DFT results

RaAg2GeSe4 (I222)
functional: r²SCAN+rVV10
volume per atom: 27 A^3/atom

Pt4B (Pmma)
functional: r2SCAN
volume per atom: 14 A^3/atom

KAsH2 (C2)
functional: r²SCAN+rVV10
volume per atom: 20 A^3/atom

Mg13Zn5Te6O36 (P1)
functional: r2SCAN
volume per atom: 11 A^3/atom

ScNbNi2P16 (P312)
functional: r2SCAN
volume per atom: 16 A^3/atom

Y2Zr2TcH6 (I4/mmm)
functional: r2SCAN
volume per atom: 12 A^3/atom

Mg4Pt3Sb4 (I-42m)
functional: r2SCAN
volume per atom: 22 A^3/atom

Dy2Ni2Sn (Immm)
functional: r2SCAN
volume per atom: 20 A^3/atom